Computed values

1. SnHfMnO6 (P42nm), T = 600 K: r2SCAN+U wavenumber below which vibrational modes carry 50% of the heat current 73 1/cm, wavenumber below which vibrational modes carry 90% of the heat current 213 1/cm
2. banalsite (Al4BaNa2Si4O16) (Iba2), T = 600 K: r²SCAN wavenumber below which vibrational modes carry 50% of the heat current 54 1/cm, wavenumber below which vibrational modes carry 90% of the heat current 379 1/cm
3. InGeSe3 (P-31m), T = 600 K: r2SCAN+rVV10 wavenumber below which vibrational modes carry 50% of the heat current 34 1/cm, wavenumber below which vibrational modes carry 90% of the heat current 75 1/cm
4. Rb4ThO4 (C2/m), at 300 K: r²SCAN wavenumber below which vibrational modes carry 50% of the heat current 36 1/cm, wavenumber below which vibrational modes carry 90% of the heat current 149 1/cm
5. Ge2TeS2 (Cc), T = 300 K: r2SCAN+rVV10 wavenumber below which vibrational modes carry 50% of the heat current 22 1/cm, wavenumber below which vibrational modes carry 90% of the heat current 101 1/cm
6. BaGa(BO3)F2 (P63/m), at 300 K: r²SCAN wavenumber below which vibrational modes carry 50% of the heat current 56 1/cm, wavenumber below which vibrational modes carry 90% of the heat current 156 1/cm
7. Hf3Ca2O8 (C2/m), T = 600 K: r²SCAN wavenumber below which vibrational modes carry 50% of the heat current 54 1/cm, wavenumber below which vibrational modes carry 90% of the heat current 181 1/cm
8. Zn4(P2S6)3 (C2/m), at 300 K: r2SCAN+rVV10 wavenumber below which vibrational modes carry 50% of the heat current 33 1/cm, wavenumber below which vibrational modes carry 90% of the heat current 73 1/cm
9. Ta3B2 (P4/mbm), T = 600 K: r²SCAN wavenumber below which vibrational modes carry 50% of the heat current 130 1/cm, wavenumber below which vibrational modes carry 90% of the heat current 181 1/cm
10. Ba2MgB2O6 (R-3m), T = 300 K: r²SCAN wavenumber below which vibrational modes carry 50% of the heat current 72 1/cm, wavenumber below which vibrational modes carry 90% of the heat current 255 1/cm
11. TaFeRuGa (F-43m), at 300 K: r²SCAN wavenumber below which vibrational modes carry 50% of the heat current 101 1/cm, wavenumber below which vibrational modes carry 90% of the heat current 205 1/cm
12. InScY2S6 (R3), T = 600 K: r²SCAN wavenumber below which vibrational modes carry 50% of the heat current 42 1/cm, wavenumber below which vibrational modes carry 90% of the heat current 115 1/cm
13. MnZnF6 (P-31c), T = 600 K: r2SCAN+U wavenumber below which vibrational modes carry 50% of the heat current 59 1/cm, wavenumber below which vibrational modes carry 90% of the heat current 213 1/cm
14. PrKSiSe4 (P21), T = 600 K: r2SCAN+rVV10 wavenumber below which vibrational modes carry 50% of the heat current 26 1/cm, wavenumber below which vibrational modes carry 90% of the heat current 133 1/cm
15. InO (indium monoxide) (I4/mmm), T = 300 K: r²SCAN wavenumber below which vibrational modes carry 50% of the heat current 51 1/cm, wavenumber below which vibrational modes carry 90% of the heat current 153 1/cm
16. MgS (magnesium sulphide) (P63mc), T = 300 K: r²SCAN wavenumber below which vibrational modes carry 50% of the heat current 95 1/cm, wavenumber below which vibrational modes carry 90% of the heat current 181 1/cm